Within HSE06, Ta substituting for Pd in atokite (Pd<sub>3</sub>Sn) (1 in 24) is found to have a calculated gap between filled and empty levels of 0.000 eV.
Cr substituting for Zn in Cu2ZnSnS4 (space group I-42m) (1 in 5) was studied in LDA, where its calculated gap between filled and empty levels equals 0.000 eV.
Neutral Ga on the As site in GaAlPAs (space group Pmm2, #25) (32-atom cell) was studied in HSE06, where its calculated gap between filled and empty levels equals 0.100 eV and its largest spin moment on one atom equals 0.001 μB.
Within HSE06, Bi substituting for Te (next to 6 Sn) in Sn4Ge2S3Te3 (space group Pm) (1 in 6) is found to have a calculated gap between filled and empty levels of 0.000 eV.
In<sub>4</sub>AlAs<sub>3</sub>Sb<sub>2</sub> (space group P1, #1) was studied in HSEsol, where its calculated gap between filled and empty levels equals 0.154 eV.
N substituting for O (5-fold site) in La<sub>2</sub>FeAlO<sub>6</sub> (space group C2/m, #12) (16.7% N) was studied in mBJ, where its calculated gap between filled and empty levels equals 1.087 eV.
Ru at a substitutional site (site 2 of 2) in 4H-germanium (1 in 32) was studied in r2SCAN, where its calculated gap between filled and empty levels equals 0.000 eV.
Within AM05, a neutral Te vacancy in LaTeO<sub>4</sub>F (space group C2/m, #12) (28-atom cell) is found to have a calculated gap between filled and empty levels of 0.467 eV.
Bi<sub>6</sub>Sb<sub>6</sub>O<sub>6</sub>AsS<sub>11</sub> (space group Cmm2, #35) was studied in HSE06+D3(BJ), where its calculated gap between filled and empty levels equals 0.000 eV.
Within TPSS, SnGe2SSe2 (space group P3m1) is found to have a calculated gap between filled and empty levels of 0.195 eV.
Ga substituting for Sn (site 1 of 2) in Sn<sub>2</sub>PtS<sub>3</sub>Se<sub>3</sub> (space group P3m1, #156) (25% Ga) was studied in PBEsol+D3(BJ) (remark: doubtful: it relaxed to a cell whose proportions differ from the given one's by over 8%), where its calculated gap between filled and empty levels equals 0.000 eV.
Al substituting for Pb in pyrite-type plumbic oxide (space group Pa-3, #205) (1 in 16) was studied in HSE06, where its calculated gap between filled and empty levels equals 0.150 eV, its net spin moment of the cell equals 1 μB and its largest spin moment on one atom equals 0.513 μB.